First-principles data

At the harmonic transition-state theory on optB88-vdW//rev-vdW-DF2 level, the reaction cyclo[C(C(C)(CH))CCC(CH3)(O)CHCH]* + O* → cyclo[C(C(C)2)CCC(CH3)(O)CHCH]* + OH* on Ru(10-11) (remark: the same calculation in rev-vdW-DF2 missed its lab check on barriers) shows a base-10 logarithm of the per-site forward rate constant in s⁻¹ at 200 °C and unit coverages of -5.7, a base-10 logarithm of the per-site forward rate constant in s⁻¹ at 300 °C and unit coverages of -2.4, a base-10 logarithm of the per-site forward rate constant in s⁻¹ at 400 °C and unit coverages of 0.0 and a log₁₀(k_−1/s⁻¹), reverse step, per site with θ = 1 for each reacting adsorbate, T = 300 °C of 4.9.